Calculations on MgSO4 (space group Cmcm) (-1.5% uniaxial strain along [010]) with SCAN yield a hole mass (harmonic mean over directions) of 2.070 m_e.

Calculations on HfW2TiO8 (space group P2/m) (-1.2% biaxial strain in the (001) plane) with DFT-r2SCAN yield a lattice constant a of 4.752 Å, a lattice constant b of 2.920 Å, a lattice constant c of 9.781 Å, a density of 8.837 g/cm³, a mean distance to the nearest neighbour of 1.983 Å and a shortest distance from W to its first shell of neighbours of 1.910 Å.

With r2SCAN+D3(BJ), we obtain for a two-dimensional structure of Al2 Se1 Te1 (remark: doubtful: it includes the strain energy of another functional's geometry) a formation energy of -0.6 eV/atom.

With DFT-PBEsol, we obtain for Co8 Mo1 Nb2 Ta1 (space group R3m) a lattice constant a of 4.676 Å, a lattice constant c of 22.92 Å, a density of 10.72 g/cm³, a mean distance to the nearest neighbour of 2.432 Å, a shortest distance from Nb to its first shell of neighbours of 2.652 Å and a longest distance from Nb to its first shell of neighbours of 2.944 Å.

Calculations on Mo1 S8 W3 (space group P-6m2) (+2.4% uniaxial strain along [0001]) with PBE+D3(BJ) yield a static dielectric constant of 12.

Calculations on Fe1 Mn1 Pd1 Pt1 (space group P4mm) with DFT-PBE (remark: not the ground state) yield a formation energy of -0.1 eV/atom.

With DFT-PBEsol, we obtain for Sn3Si (space group P-4m2) (+0.8% uniaxial strain along [110]) an energy relative to the unstrained cell of 0.276 meV/atom and a uniaxial stress, positive in tension of 0.401 GPa.

Calculations on La1 Lu1 Mg1 O4 (space group I4mm) with DFT (LDA) yield a formation energy of -3.5 eV/atom.

Calculations on CoPdB (space group Fmmm) (on the lattice of CoNiB) with DFT-PBE yield a theoretical band gap of 0.0 eV.

Calculations on zinc-blende ZnS with DFT-r2SCAN (remark: doubtful: it includes the strain energy of another functional's geometry) yield an energy relative to the P63mc (form 1) structure of -0.50 meV/atom.

With DFT (LDA), we obtain for Co1 Fe2 V1 (space group P4/mmm) (remark: doubtful) a density of states within about 0.2 eV of the Fermi level of 1.060 states/eV per atom, a mean Fermi velocity of 2.052 10⁵ m/s, a spin polarisation near the Fermi level of -66.59 % and a largest spin moment on one atom of 1.659 μB.

With DFT-PBE, we obtain for Ge2 Hf1 O8 Zr1 (space group I-4) (remark: doubtful) a hole mass (harmonic mean over directions) of 2.130 m_e.

Calculations on H2 O3 Se1 (space group P1) (at 6 GPa) with PET-MAD-S 1.6+D3(BJ) (machine-learned potential) yield a volume of 9 Å³/atom.

With AM05, we obtain for Pt4GeSi (space group Pmn21) a theoretical band gap of 0.0 eV.

Calculations on MgReSbBi (space group I4/mmm) with LAK yield a density of states within about 0.2 eV of the Fermi level of 0.661 states/eV per atom.

With DFT-PBE, we obtain for Mg2 Se1 Te1 (space group P-6m2) a shear modulus (Hill average) of 23.44 GPa, a Young's modulus (Hill average) of 61.18 GPa, an elastic constant C11 of 87.12 GPa, an elastic constant C12 of 39.84 GPa and an elastic constant C13 of 26.81 GPa.